Computed values

## strontium tin selenide SrSnSe2 [Pmc21, no. 26]
WC results
average volume per atom: 28.7 Å³/atom

## tantalum niobium arsenide TaNbAs2 [Imm2, no. 44], +1.2% equibiaxial strain in (001)
PET-OMat-S (machine-learned potential) results
average volume per atom: 18.0 Å³/atom